According to hybrid DFT (HSE06), a complex of one oxygen vacancy and added NH near the boundary between an amorphous SiO2 film and the underlying amorphous InGaZnO4 (atomistic model 2) (1.3 Å into the amorphous InGaZnO4 from interface 2) (remark: one site in one model; the passivant doesn't stay bonded at the defect; the defect moves or rebonds away from this site; this method missed its lab check) has an isotropic 14N hyperfine parameter at the most spin-polarized atom in charge state +5 of 43.0 MHz.
At the hybrid DFT (HSE06) level, Ga vacancy near the pseudomorphic Al0.5Ga0.5N/GaN(0001) interface (6.2 Å into the GaN from interface 1, the Ga face, (0001), of GaN against Al0.5Ga0.5N, at a site bonded to 4 N) (remark: one site in one model; this method missed its lab check) shows an isotropic 14N hyperfine parameter at the most spin-polarized atom in charge state 0 of 12.3 MHz.
At the hybrid DFT (HSE06) level, an O vacancy with added N near the interface of amorphous HfO2 on amorphous SiO2 (model 2) (0.3 Å into the amorphous HfO2 from interface 1) (remark: one site in one model; this method missed its lab check) shows an isotropic 14N hyperfine parameter at the most spin-polarized atom in charge state +2 of 26.6 MHz.
According to hybrid DFT (HSE06), Ga vacancy near the pseudomorphic Al0.25Ga0.75N/GaN(0001) interface (4.2 Å into the GaN from interface 2, the N face, (000-1), of GaN against Al0.25Ga0.75N, at a site bonded to 4 N) (remark: one site in one model; this method missed its lab check) has an isotropic 14N hyperfine parameter at the most spin-polarized atom in charge state -2 of 38.3 MHz.
At the hybrid DFT (HSE06) level, near-interface V_Al, SiO2 on the polar faces of Al0.25Ga0.75N (1.4 Å into the Al0.25Ga0.75N from interface 2, the N face, (000-1), of Al0.25Ga0.75N against SiO2, at a site bonded to 4 N) (remark: one site in one model; this method missed its lab check) shows an isotropic 14N hyperfine parameter at the most spin-polarized atom in charge state +2 of 24.5 MHz.
According to hybrid DFT (HSE06), near-interface N_O in an a-Al2O3/a-InGaZn4O7 stack (6.4 Å into the amorphous InGaZn4O7 from interface 1, at a site bonded to 1 Ga + 1 In + 2 Zn) (remark: one site in one model; this method missed its lab check) has an isotropic 14N hyperfine parameter at the most spin-polarized atom in charge state 0 of 26.7 MHz.
At the hybrid DFT (HSE06) level, the H-decorated V_Ga near the Al2SiO5/GaN(0001) interface (3.5 Å into the GaN from interface 1, the Ga face, (0001), of GaN against Al2SiO5) (remark: one site in one model; this method missed its lab check) shows an isotropic 14N hyperfine parameter at the most spin-polarized atom in charge state -1 of 36.5 MHz.
At the hybrid DFT (HSE06) level, a Ga vacancy near the interface of SiO2 on polar GaN (6.0 Å into the GaN from interface 1, the Ga face, (0001), of GaN against SiO2, at a site bonded to 4 N) (remark: one site in one model; this method missed its lab check) shows an isotropic 14N hyperfine parameter at the most spin-polarized atom in charge state 0 of 12.5 MHz.
According to hybrid DFT (HSE06), an O vacancy with 2 N in place of 2 O beside it near the interface of orthorhombic Hf0.5Zr0.5O2(100) on amorphous Al2O3 (0.0 Å into the amorphous Al2O3 from interface 1) (remark: one site in one model; this method missed its lab check) has an isotropic 14N hyperfine parameter at the most spin-polarized atom in charge state +1 of 20.1 MHz.
According to hybrid DFT (HSE06), oxygen vacancy with incorporated nitrogen near the interface between amorphous Hf0.5Zr0.5O2 and the amorphous SiO2 beneath it (1.2 Å into the amorphous Hf0.5Zr0.5O2 from interface 1) (remark: one site in one model; the defect moves or rebonds away from this site; this method missed its lab check) has an isotropic 14N hyperfine parameter at the most spin-polarized atom in charge state +4 of 12.9 MHz.
According to hybrid DFT (HSE06), near-interface N_O in an a-HfO2/a-InGaZn4O7 stack (5.5 Å into the amorphous HfO2 from interface 2, at a site bonded to 4 Hf) (remark: one site in one model; this method missed its lab check) has an isotropic 14N hyperfine parameter at the most spin-polarized atom in charge state +2 of 31.9 MHz.